Calculations on the (N(O) + Vac(O)) complex in B4 OZn (charge 0, spin 1/2, about Cs symmetry, nucleus: Zn with 1 N at 1.87 Å and 2 O at 1.96 Å, 3.39 Å from the atom with the most spin) with DD-PBE0 on HSE06 geometries (remark: this charge is never the stable one; the isotropic part lacks core polarization) yield an isotropic hyperfine coupling constant of ⁶⁷Zn of -20.6 MHz and an axial component (A∥ − A_iso)/2 of the ⁶⁷Zn hyperfine tensor of 3.57 MHz.
Calculations on gaseous Mg(OiPr) (name: isopropoxomagnesium) with ωB97M-V//ωB97X-D3(BJ) (remark: not checked against measurements) yield an IE_ad (rearranged cation structure) of 7.02 eV.
Calculations on Pca21-phase HfO₂ in which Zr fills adjacent cation planes normal to b in turn, on 50% of the cation sites (variable-cell relaxation to zero stress, Hf₁₆Zr₁₆O₆₄ supercell) with r2SCAN+rVV10 yield a crystallographic density of 8.273 g/cm^3 and an effective phonon frequency of the polar modes of 309 1/cm.
With DFT-PBEsol, we obtain for the band of the bend of OH bonded to Hf (one mode per cell) at the reacting site before the step O-H* + HfBr4 → O-HfBr3* + HBr on hydroxylated monoclinic HfO2(-111), with 2.3 terminal OH and 2.3 bridging OH per nm² (1.3 nm² cell) (remark: such values missed their lab check in r2SCAN+rVV10) a harmonic wavenumber of 686 1/cm.
Calculations on low-density a-InGaZnO₄ containing one V_O, ρ = 5.53 g cm⁻³ (168-atom model no. 1) with HSE06 + transition-state theory with r2SCAN prefactors (remark: a learned potential made the glass; not checked against measurements) yield an activation energy of the defect diffusion coefficient, charge +2, 100–400 °C of 1.43 eV and a log10 of the Arrhenius prefactor of the diffusivity in cm²/s for charge +2 between 100 and 400 °C of -1.7.
With ωB97X-D3(BJ), we obtain for gaseous HfHF3 (name: trifluorohydridohafnium) an E_ZPE of 0.330 eV, a harmonic frequency of the softest vibrational mode of 152 1/cm and a highest harmonic vibrational frequency of 1790 1/cm.
With rev-vdW-DF2, we obtain for PH3 adsorbed on Al/Rh-terminated RhAl(110) a closest P(ads)–Rh(surf) contact of 2.27 angstrom and a d_max(P-H) within the adsorbate of 1.43 angstrom.
Calculations on Al(C₂H₅)I₂ adsorbate on the aluminum-terminated (001) face of θ-CuAl₂ with rev-vdW-DF2 (remark: this method missed its lab check on binding energies) yield a ΔG_ads (harmonic approximation, 200 °C, 10 Pa) of -0.60 eV, a ΔG_ads (harmonic approximation, 300 °C, 10 Pa) of -0.33 eV and a ΔG_ads (harmonic approximation, 400 °C, 10 Pa) of -0.05 eV.